Relaxed structures from a DFT study of SiH2I2 adsorbed on Co/Si-terminated CoSi(100) precovered with 1.9 (EtCp) per nm²

They can include metastable forms and reference structures, such as a clean host or a free molecule. Learned potentials proposed many of the starting structures, and made any amorphous part.

A slab (C21Co64H29I2Si65), relaxed in rev-vdW-DF2 with the first 64 atoms held:
181
Lattice="12.4992 0 0 0 12.4992 0 0 0 27.5" pbc="T T F"
Co 0 2.219 6
Co 6.25 2.219 6
Co 3.125 5.344 6
Co 9.374 5.344 6
Co 0 8.469 6
Co 6.25 8.469 6
Co 3.125 11.594 6
Co 9.374 11.594 6
Si 0.983 0 6.055
Si 7.232 0 6.055
Si 4.107 3.125 6.055
Si 10.357 3.125 6.055
Si 0.983 6.25 6.055
Si 7.232 6.25 6.055
Si 4.107 9.374 6.055
Si 10.357 9.374 6.055
Si 4.687 0.58 6.874
Si 10.937 0.58 6.874
Co 2.468 1.562 6.929
Co 8.718 1.562 6.929
Si 1.562 3.704 6.874
Si 7.812 3.704 6.874
Co 5.593 4.687 6.929
Co 11.842 4.687 6.929
Si 4.687 6.829 6.874
Si 10.937 6.829 6.874
Co 2.468 7.812 6.929
Co 8.718 7.812 6.929
Si 1.562 9.954 6.874
Si 7.812 9.954 6.874
Co 5.593 10.937 6.929
Co 11.842 10.937 6.929
Co 4.687 2.468 8.21
Co 10.937 2.468 8.21
Co 1.562 5.593 8.21
Co 7.812 5.593 8.21
Co 4.687 8.718 8.21
Co 10.937 8.718 8.21
Co 1.562 11.842 8.21
Co 7.812 11.842 8.21
Si 0.58 1.562 8.264
Si 6.829 1.562 8.264
Si 3.704 4.687 8.264
Si 9.954 4.687 8.264
Si 0.58 7.812 8.264
Si 6.829 7.812 8.264
Si 3.704 10.937 8.264
Si 9.954 10.937 8.264
Co 5.344 0 9.138
Co 11.594 0 9.138
Si 3.125 0.983 9.084
Si 9.374 0.983 9.084
Co 2.219 3.125 9.138
Co 8.469 3.125 9.138
Si 0 4.107 9.084
Si 6.25 4.107 9.084
Co 5.344 6.25 9.138
Co 11.594 6.25 9.138
Si 3.125 7.232 9.084
Si 9.374 7.232 9.084
Co 2.219 9.374 9.138
Co 8.469 9.374 9.138
Si 0 10.357 9.084
Si 6.25 10.357 9.084
Co 0.013 2.215 10.422
Co 6.259 2.212 10.416
Co 3.153 5.353 10.413
Co 9.39 5.358 10.42
Co 0.007 8.477 10.415
Co 6.276 8.476 10.424
Co 3.141 11.592 10.417
Co 9.397 11.597 10.421
Si 0.981 0.002 10.489
Si 7.235 0.007 10.478
Si 4.106 3.106 10.488
Si 10.353 3.115 10.49
Si 0.992 6.254 10.472
Si 7.243 6.261 10.493
Si 4.118 9.377 10.49
Si 10.356 9.371 10.502
Si 4.697 0.546 11.34
Si 10.944 0.553 11.343
Co 2.466 1.52 11.335
Co 8.712 1.538 11.324
Si 1.577 3.686 11.284
Si 7.812 3.697 11.289
Co 5.601 4.655 11.294
Co 11.845 4.67 11.311
Si 4.718 6.816 11.295
Si 10.947 6.806 11.329
Co 2.478 7.819 11.341
Si 1.573 9.938 11.302
Si 7.845 9.937 11.315
Co 5.598 10.934 11.328
Co 11.845 10.934 11.345
Co 8.739 7.795 11.385
Co 4.69 2.429 12.587
Co 10.94 2.439 12.581
Co 1.63 5.609 12.554
Co 7.853 5.606 12.585
Co 4.749 8.718 12.603
Co 10.958 8.706 12.61
Co 1.602 11.804 12.585
Co 7.857 11.86 12.571
Si 3.743 4.644 12.833
Si 0.581 7.779 12.754
Si 3.712 10.903 12.828
Si 9.956 10.929 12.833
Si 0.584 1.505 12.86
Si 6.826 1.518 12.874
Si 9.989 4.677 12.856
Si 6.876 7.786 12.858
Co 2.186 3.096 13.383
Co 8.431 3.11 13.376
Si 0.085 4.006 13.404
Si 6.319 4.041 13.431
Co 5.354 6.178 13.409
Si 3.256 7.12 13.44
Si 6.367 10.285 13.425
Co 11.687 6.131 13.465
Si 0.063 10.271 13.464
Si 3.136 0.927 13.582
Si 9.382 0.954 13.575
Si 9.482 7.093 13.638
Co 2.233 9.23 13.602
Co 8.467 9.336 13.554
Co 5.388 12.329 13.56
Co 11.636 12.364 13.562
H 2.809 9.819 14.903
H 2.434 3.3 15.373
H 8.579 3.357 15.386
C 9.208 8.737 15.448
C 4.472 12.174 15.439
C 3.329 0.648 15.547
C 10.728 12.295 15.465
C 11.908 0.563 15.634
C 9.569 0.744 15.557
C 9.048 7.245 15.552
Si 1.782 8.487 15.606
H 10.181 9.211 15.576
C 5.667 0.409 15.654
C 7.956 9.331 15.735
H 4.337 11.117 15.675
H 10.636 11.245 15.74
H 0.383 0.134 15.857
I 0.03 6.426 15.888
H 4.972 8.751 15.874
H 6.63 12.457 15.888
H 2.398 0.298 16.009
H 8.634 0.399 16.014
C 5.302 1.77 16.014
C 3.94 1.91 16.01
C 11.519 1.922 15.962
C 10.153 2.028 15.983
C 7.664 7.064 16.014
H 7.827 10.377 16.021
H 12.213 2.744 16.146
H 9.977 4.155 16.147
H 9.813 6.706 16.126
H 6.012 2.572 16.22
C 3.149 3.151 16.241
C 9.342 3.257 16.215
H 3.803 4.039 16.231
H 7.225 6.088 16.218
C 7.035 8.271 16.157
H 2.779 7.833 16.496
C 5.67 8.524 16.707
H 4.927 6.48 16.91
H 5.705 9.443 17.322
I 0.687 10.029 17.299
H 1.649 2.233 17.544
C 2.309 3.113 17.523
C 8.573 3.245 17.543
C 5.134 7.36 17.541
H 7.937 2.352 17.63
H 1.686 4.016 17.609
H 7.933 4.135 17.638
H 4.2 7.632 18.049
H 5.867 7.065 18.307
H 2.966 3.06 18.403
H 9.277 3.239 18.387

A slab (C21Co64H29I2Si65), relaxed in rev-vdW-DF2 with the first 64 atoms held:
181
Lattice="12.4992 0 0 0 12.4992 0 0 0 30" pbc="T T F"
Co 0 2.219 6
Co 6.25 2.219 6
Co 3.125 5.344 6
Co 9.374 5.344 6
Co 0 8.469 6
Co 6.25 8.469 6
Co 3.125 11.594 6
Co 9.374 11.594 6
Si 0.983 0 6.055
Si 7.232 0 6.055
Si 4.107 3.125 6.055
Si 10.357 3.125 6.055
Si 0.983 6.25 6.055
Si 7.232 6.25 6.055
Si 4.107 9.374 6.055
Si 10.357 9.374 6.055
Si 4.687 0.58 6.874
Si 10.937 0.58 6.874
Co 2.468 1.562 6.929
Co 8.718 1.562 6.929
Si 1.562 3.704 6.874
Si 7.812 3.704 6.874
Co 5.593 4.687 6.929
Co 11.842 4.687 6.929
Si 4.687 6.829 6.874
Si 10.937 6.829 6.874
Co 2.468 7.812 6.929
Co 8.718 7.812 6.929
Si 1.562 9.954 6.874
Si 7.812 9.954 6.874
Co 5.593 10.937 6.929
Co 11.842 10.937 6.929
Co 4.687 2.468 8.21
Co 10.937 2.468 8.21
Co 1.562 5.593 8.21
Co 7.812 5.593 8.21
Co 4.687 8.718 8.21
Co 10.937 8.718 8.21
Co 1.562 11.842 8.21
Co 7.812 11.842 8.21
Si 0.58 1.562 8.264
Si 6.829 1.562 8.264
Si 3.704 4.687 8.264
Si 9.954 4.687 8.264
Si 0.58 7.812 8.264
Si 6.829 7.812 8.264
Si 3.704 10.937 8.264
Si 9.954 10.937 8.264
Co 5.344 0 9.139
Co 11.594 0 9.139
Si 3.125 0.983 9.084
Si 9.374 0.983 9.084
Co 2.219 3.125 9.139
Co 8.469 3.125 9.139
Si 0 4.107 9.084
Si 6.25 4.107 9.084
Co 5.344 6.25 9.139
Co 11.594 6.25 9.139
Si 3.125 7.232 9.084
Si 9.374 7.232 9.084
Co 2.219 9.374 9.139
Co 8.469 9.374 9.139
Si 0 10.357 9.084
Si 6.25 10.357 9.084
Co 0.019 2.237 10.428
Co 6.259 2.232 10.426
Co 3.153 5.345 10.424
Co 9.395 5.348 10.422
Co 0.009 8.461 10.419
Co 6.262 8.463 10.421
Co 3.139 11.607 10.425
Co 9.389 11.592 10.418
Si 0.983 0.011 10.487
Si 7.235 0.004 10.484
Si 4.108 3.125 10.511
Si 10.364 3.13 10.499
Si 0.991 6.254 10.487
Si 7.232 6.251 10.495
Si 4.104 9.359 10.485
Si 10.354 9.358 10.491
Si 4.704 0.563 11.306
Si 10.946 0.576 11.297
Co 8.74 1.534 11.3
Si 1.605 3.691 11.332
Si 7.828 3.688 11.299
Co 11.86 4.691 11.339
Si 4.698 6.797 11.35
Si 10.951 6.804 11.347
Co 2.467 7.788 11.322
Co 8.719 7.78 11.327
Si 1.558 9.946 11.289
Si 7.82 9.945 11.287
Co 5.6 10.905 11.3
Co 11.845 10.91 11.292
Co 2.477 1.551 11.37
Co 5.603 4.676 11.363
Co 4.707 2.433 12.624
Co 10.997 2.491 12.622
Co 1.632 5.616 12.584
Co 7.875 5.593 12.593
Co 4.697 8.695 12.578
Co 10.945 8.694 12.592
Co 1.588 11.861 12.577
Co 7.868 11.873 12.587
Si 0.616 1.54 12.826
Si 6.855 1.535 12.85
Si 9.988 4.686 12.84
Si 3.721 10.922 12.817
Si 9.986 10.915 12.826
Si 3.725 4.653 12.872
Si 0.585 7.781 12.868
Si 6.837 7.773 12.856
Co 8.479 3.056 13.395
Si 0.126 4.056 13.44
Co 2.183 9.364 13.375
Co 8.445 9.36 13.374
Si 0.068 10.301 13.434
Si 6.339 10.273 13.425
Co 5.399 12.383 13.404
Co 11.586 12.44 13.394
Si 9.478 0.934 13.458
Si 6.371 4.014 13.474
Si 3.224 0.835 13.575
Co 2.214 3.054 13.573
Co 5.408 6.109 13.555
Co 11.659 6.109 13.569
Si 3.15 7.218 13.58
Si 9.397 7.201 13.591
H 5.458 0.012 15.288
H 8.826 9.615 15.322
C 1.867 2.043 15.436
C 10.722 5.915 15.437
C 4.499 6.034 15.446
H 2.452 9.631 15.379
C 2.779 0.856 15.522
H 0.789 1.949 15.572
C 5.699 6.762 15.639
C 9.58 6.887 15.553
C 3.361 7.003 15.556
H 10.59 4.855 15.655
H 4.372 4.981 15.657
C 11.915 6.65 15.67
C 2.63 3.18 15.799
H 2.37 12.379 15.809
H 0.378 6.197 15.905
H 6.662 6.307 15.863
H 2.206 4.153 16.047
H 8.639 6.538 15.995
H 2.422 6.672 16.016
C 5.341 8.127 15.986
C 3.977 8.266 16.002
H 10.869 10.905 16.039
C 4.022 1.355 16.129
H 6.805 1.986 16.117
C 11.545 8.004 16.055
C 10.181 8.136 16.058
C 3.94 2.723 16.226
H 6.058 8.93 16.169
C 3.186 9.508 16.23
H 3.842 10.391 16.182
C 5.224 0.501 16.303
H 12.258 8.797 16.28
C 9.36 9.355 16.293
H 4.754 3.362 16.566
C 6.486 1.185 16.804
C 10.108 10.59 16.772
H 7.312 0.463 16.882
H 9.418 11.434 16.915
H 4.989 12.117 16.925
H 8.525 9.116 16.977
C 2.375 9.506 17.531
H 1.719 8.626 17.591
H 1.747 10.408 17.605
H 10.617 10.394 17.73
H 6.325 1.627 17.799
H 3.044 9.484 18.404
I 6.31 9.989 19.286
H 8.396 12.311 20.198
Si 7.777 11.149 20.888
H 8.804 10.175 21.344
I 6.545 11.966 22.842
